DFT results

When wurtzite AlN (space group P63mc) (on the lattice of GaN) is calculated with HSE06, the calculated E_gap is 4.97 eV. As measured, unstrained AlN (wurtzite, P63mc) has a band gap of 6.2 eV (300 K, direct).
We ran RPBE on MgBaF2I2 (space group Cm, monoclinic) and found that its electron band mass is 0.46 m_0.